We ran r2SCAN+U on SrFe2AmO6 [Pmn21] and found that its number of electrons in occupied 2p states per O atom is 5.0 and its centre of gravity of the occupied O 2p states with respect to the top of the valence band is -2.64 eV.
When ScPd5Al [P4/mmm] is calculated with r2SCAN meta-GGA, the number of electrons in occupied 3d states per Sc atom is 1.7, the centre of gravity of the occupied Sc 3d states with respect to the Fermi energy is -2.43 eV, the number of electrons in occupied 4d states per Pd atom is 9.4, the centre of gravity of the occupied Pd 4d states with respect to the Fermi energy is -2.69 eV, the number of electrons in occupied 3p states per Al atom is 2.1 and the centre of gravity of the occupied Al 3p states with respect to the Fermi energy is -3.02 eV.
When tetragonal LaMg4Ge2 [P42/mnm, #136] is calculated with r2SCAN meta-GGA, the number of electrons in occupied 5d states per La atom is 2.4, the centre of gravity of the occupied La 5d states with respect to the Fermi energy is -2.16 eV, the number of electrons in occupied 4f states per La atom is 0.2, the centre of gravity of the occupied La 4f states with respect to the Fermi energy is -1.59 eV, the number of electrons in occupied 4s states per Ge atom is 1.6 and the centre of gravity of the occupied Ge 4s states with respect to the Fermi energy is -8.77 eV.
We ran r2SCAN meta-GGA on cubic CuAgSn [F-43m, #216] and found that its number of electrons in occupied 5p states per Sn atom is 3.0 and its centre of gravity of the occupied Sn 5p states with respect to the Fermi energy is -2.99 eV.
We ran r2SCAN meta-GGA on orthorhombic Ca5BC4Cl3 [Cmcm, #63] and found that its number of electrons in occupied 2p states per B atom is 2.5, its number of electrons in occupied 2p states per C atom is 3.7, its centre of gravity of the occupied C 2p states with respect to the top of the valence band is -3.01 eV, its number of electrons in occupied 3p states per Cl atom is 5.8 and its centre of gravity of the occupied Cl 3p states with respect to the top of the valence band is -5.42 eV.
We ran r2SCAN meta-GGA on tetragonal Ra3In2O5Br2 [I4/mmm, #139] and found that its number of electrons in occupied 4p states per Br atom is 5.7 and its centre of gravity of the occupied Br 4p states with respect to the top of the valence band is -1.99 eV.
When monoclinic KHSO5·H2O [C2/c, #15] is calculated with r2SCAN+rVV10, the number of electrons in occupied 2p states per O atom is 4.7 and the centre of gravity of the occupied O 2p states with respect to the top of the valence band is -2.86 eV.
We ran r2SCAN+U+rVV10 on MoO(AsO4) [P4/n] and found that its number of electrons in occupied 2p states per O atom is 4.9 and its centre of gravity of the occupied O 2p states with respect to the top of the valence band is -3.80 eV.
We ran r2SCAN meta-GGA on monoclinic La2Y3In4 [P21/c, #14] and found that its number of electrons in occupied 5s states per In atom is 1.2, its centre of gravity of the occupied In 5s states with respect to the Fermi energy is -5.27 eV, its number of electrons in occupied 5p states per In atom is 2.5 and its centre of gravity of the occupied In 5p states with respect to the Fermi energy is -1.17 eV.
When trigonal LiYPt2Ge2 [P-3m1, #164] is calculated with r2SCAN meta-GGA, the number of electrons in occupied 4p states per Ge atom is 3.0 and the centre of gravity of the occupied Ge 4p states with respect to the Fermi energy is -3.61 eV.
When tetragonal ordered Mg3In0.8Ga0.2 [P4/mmm, #123] is calculated with r2SCAN meta-GGA, the number of electrons in occupied 5s states per In atom is 1.7, the centre of gravity of the occupied In 5s states with respect to the Fermi energy is -5.60 eV, the number of electrons in occupied 5p states per In atom is 3.5, the centre of gravity of the occupied In 5p states with respect to the Fermi energy is -2.49 eV, the number of electrons in occupied 4s states per Ga atom is 1.7 and the centre of gravity of the occupied Ga 4s states with respect to the Fermi energy is -6.08 eV.
When MgRhP [Pnma] is calculated with r2SCAN meta-GGA, the number of electrons in occupied 4d states per Rh atom is 8.4, the centre of gravity of the occupied Rh 4d states with respect to the Fermi energy is -3.54 eV, the number of electrons in occupied 3p states per P atom is 4.0 and the centre of gravity of the occupied P 3p states with respect to the Fermi energy is -5.11 eV.
When trigonal KCrVCl6 [P-31c, #163] is calculated with r2SCAN+U+rVV10, the number of electrons in occupied 3p states per K atom is 6.0, the centre of gravity of the occupied K 3p states with respect to the top of the valence band is -13.26 eV, the number of electrons in occupied 3d states per Cr atom is 4.4, the centre of gravity of the occupied Cr 3d states with respect to the top of the valence band is -3.71 eV, the number of electrons in occupied 3d states per V atom is 3.6 and the centre of gravity of the occupied V 3d states with respect to the top of the valence band is -0.89 eV.
When orthorhombic BaIn [Pmma, #51] is calculated with r2SCAN meta-GGA, the number of electrons in occupied 5p states per Ba atom is 5.9, the centre of gravity of the occupied Ba 5p states with respect to the Fermi energy is -14.19 eV, the number of electrons in occupied 5s states per In atom is 1.6, the centre of gravity of the occupied In 5s states with respect to the Fermi energy is -5.02 eV, the number of electrons in occupied 5p states per In atom is 2.7 and the centre of gravity of the occupied In 5p states with respect to the Fermi energy is -1.23 eV.
We ran r2SCAN meta-GGA on Co5Si [C2/m] and found that its number of electrons in occupied 3d states per Co atom is 7.8, its centre of gravity of the occupied Co 3d states with respect to the Fermi energy is -3.02 eV, its number of electrons in occupied 3p states per Si atom is 3.2 and its centre of gravity of the occupied Si 3p states with respect to the Fermi energy is -5.29 eV.
We ran r2SCAN meta-GGA on hexagonal ZrNiGa [P-62m, #189] and found that its number of electrons in occupied 4p states per Ga atom is 2.5 and its centre of gravity of the occupied Ga 4p states with respect to the Fermi energy is -2.99 eV.
We ran r2SCAN meta-GGA on Pd2In2Bi [P4/mbm] and found that its number of electrons in occupied 6s states per Bi atom is 1.8, its centre of gravity of the occupied Bi 6s states with respect to the Fermi energy is -10.61 eV, its number of electrons in occupied 6p states per Bi atom is 2.9 and its centre of gravity of the occupied Bi 6p states with respect to the Fermi energy is -3.37 eV.
We ran r2SCAN meta-GGA on TiNi14Cu [P4/mmm] and found that its number of electrons in occupied 3d states per Ti atom is 3.0, its centre of gravity of the occupied Ti 3d states with respect to the Fermi energy is -2.88 eV, its number of electrons in occupied 3d states per Ni atom is 8.8, its centre of gravity of the occupied Ni 3d states with respect to the Fermi energy is -2.25 eV, its number of electrons in occupied 3d states per Cu atom is 9.7 and its centre of gravity of the occupied Cu 3d states with respect to the Fermi energy is -2.95 eV.
When tetragonal Mg2ZnWN4 [I-42m, #121] is calculated with r2SCAN meta-GGA, the number of electrons in occupied 3d states per Zn atom is 10, the centre of gravity of the occupied Zn 3d states with respect to the top of the valence band is -5.36 eV, the number of electrons in occupied 5d states per W atom is 3.5, the centre of gravity of the occupied W 5d states with respect to the top of the valence band is -3.46 eV, the number of electrons in occupied 2p states per N atom is 4.6 and the centre of gravity of the occupied N 2p states with respect to the top of the valence band is -2.19 eV.
We ran r2SCAN meta-GGA on HfRuPtAl [I-4m2] and found that its number of electrons in occupied 3p states per Al atom is 2.2 and its centre of gravity of the occupied Al 3p states with respect to the Fermi energy is -4.02 eV.
When tetragonal EuAg4In8 [I4/mmm, #139] is calculated with r2SCAN meta-GGA, the number of electrons in occupied 5d states per Eu atom is 1.7, the centre of gravity of the occupied Eu 5d states with respect to the Fermi energy is -2.75 eV, the number of electrons in occupied 4f states per Eu atom is 6.9, the centre of gravity of the occupied Eu 4f states with respect to the Fermi energy is -0.56 eV, the number of electrons in occupied 4d states per Ag atom is 9.8 and the centre of gravity of the occupied Ag 4d states with respect to the Fermi energy is -5.48 eV.
We ran r2SCAN meta-GGA on tetragonal La2NiAuN [P4/mmm, #123] and found that its number of electrons in occupied 5d states per Au atom is 9.5, its centre of gravity of the occupied Au 5d states with respect to the Fermi energy is -5.09 eV, its number of electrons in occupied 2p states per N atom is 4.1 and its centre of gravity of the occupied N 2p states with respect to the Fermi energy is -4.10 eV.
We ran r2SCAN meta-GGA on tetragonal CaY3Mn4Si4 [P4mm, #99] and found that its number of electrons in occupied 4d states per Y atom is 2.2, its centre of gravity of the occupied Y 4d states with respect to the Fermi energy is -2.08 eV, its number of electrons in occupied 3d states per Mn atom is 5.6, its centre of gravity of the occupied Mn 3d states with respect to the Fermi energy is -3.21 eV, its number of electrons in occupied 3p states per Si atom is 3.5 and its centre of gravity of the occupied Si 3p states with respect to the Fermi energy is -2.66 eV.
We ran r2SCAN meta-GGA on orthorhombic HfTi2As [Cmcm, #63] and found that its number of electrons in occupied 4p states per As atom is 3.8 and its centre of gravity of the occupied As 4p states with respect to the Fermi energy is -4.29 eV.
We ran r2SCAN meta-GGA on cubic YRhAgIn [F-43m, #216] and found that its number of electrons in occupied 5s states per In atom is 1.2, its centre of gravity of the occupied In 5s states with respect to the Fermi energy is -6.19 eV, its number of electrons in occupied 5p states per In atom is 2.4 and its centre of gravity of the occupied In 5p states with respect to the Fermi energy is -2.69 eV.
When cubic Mn2IrSi [F-43m, #216] is calculated with r2SCAN meta-GGA, the number of electrons in occupied 3d states per Mn atom is 5.7, the centre of gravity of the occupied Mn 3d states with respect to the Fermi energy is -3.08 eV, the number of electrons in occupied 5d states per Ir atom is 8.2, the centre of gravity of the occupied Ir 5d states with respect to the Fermi energy is -3.78 eV, the number of electrons in occupied 3p states per Si atom is 3.2 and the centre of gravity of the occupied Si 3p states with respect to the Fermi energy is -4.86 eV.
We ran r2SCAN meta-GGA on V3CAs [Cmcm] and found that its number of electrons in occupied 4p states per As atom is 3.8 and its centre of gravity of the occupied As 4p states with respect to the Fermi energy is -4.89 eV.
When FrLiMnS2 [I-4m2] is calculated with r2SCAN+rVV10, the number of electrons in occupied 3d states per Mn atom is 5.4, the centre of gravity of the occupied Mn 3d states with respect to the top of the valence band is -2.34 eV, the number of electrons in occupied 3p states per S atom is 5.2 and the centre of gravity of the occupied S 3p states with respect to the top of the valence band is -2.33 eV.
We ran r2SCAN+rVV10 on Ca2LaRu [Cmcm] and found that its number of electrons in occupied 5d states per La atom is 2.5, its centre of gravity of the occupied La 5d states with respect to the Fermi energy is -1.74 eV, its number of electrons in occupied 4f states per La atom is 0.3, its centre of gravity of the occupied La 4f states with respect to the Fermi energy is -1.61 eV, its number of electrons in occupied 4d states per Ru atom is 7.7 and its centre of gravity of the occupied Ru 4d states with respect to the Fermi energy is -1.81 eV.
We ran r2SCAN meta-GGA on monoclinic Sc6As2PTe3 [C2/m, #12] and found that its number of electrons in occupied 3d states per Sc atom is 1.9, its centre of gravity of the occupied Sc 3d states with respect to the Fermi energy is -2.91 eV, its number of electrons in occupied 4s states per As atom is 1.6, its centre of gravity of the occupied As 4s states with respect to the Fermi energy is -11.52 eV, its number of electrons in occupied 4p states per As atom is 4.1 and its centre of gravity of the occupied As 4p states with respect to the Fermi energy is -3.42 eV.
We ran r2SCAN meta-GGA on monoclinic ordered IrGe0.5Si0.5 [P21/c, #14] and found that its number of electrons in occupied 5d states per Ir atom is 8.1, its centre of gravity of the occupied Ir 5d states with respect to the Fermi energy is -3.19 eV, its number of electrons in occupied 4s states per Ge atom is 1.4, its centre of gravity of the occupied Ge 4s states with respect to the Fermi energy is -9.22 eV, its number of electrons in occupied 4p states per Ge atom is 2.7 and its centre of gravity of the occupied Ge 4p states with respect to the Fermi energy is -4.16 eV.
When rhombohedral ordered Ba0.75Ca0.25Al2 [R3m, #160] is calculated with r2SCAN meta-GGA, the number of electrons in occupied 5p states per Ba atom is 5.9, the centre of gravity of the occupied Ba 5p states with respect to the Fermi energy is -13.52 eV, the number of electrons in occupied 3p states per Al atom is 2.5 and the centre of gravity of the occupied Al 3p states with respect to the Fermi energy is -2.43 eV.